Computed values

When the (111) surface of fluorite-type CoSi2 (space group Fm-3m) (no spin) is calculated with r²SCAN, the work function is 5.24 eV. Measurements on CoSi2 (Fm-3m) find a work function of 4.55 eV (polycrystal). When Ti₄NbC₃N₂ (space group R3m) is calculated with r²SCAN, the density is 5.72 g/cm³, the energy above competing phases is 24 meV/atom, the cohesive energy is 7.06 eV/atom and the states at Fermi level is 0.34 per eV per atom.